DFT results

Cs4SiTe4 (P-43n)
functional: r2SCAN+rVV10
first moment of the normalized cesium partial phonon density of states: 52 1/cm
first moment of the normalized silicon partial phonon density of states: 315 1/cm
first moment of the normalized tellurium partial phonon density of states: 80 1/cm

orthorhombic AgScTe2O8 (Cmmm, No. 65)
functional: r2SCAN
phonon band center: 347 1/cm
Θ_D from the first moment of the phonon DOS: 666 K
maximum phonon gap width Δω_max: 35 1/cm
vibrational energy at 0 K: 64.6 meV per atom
isochoric specific heat capacity (298 K): 0.432 J g⁻¹ K⁻¹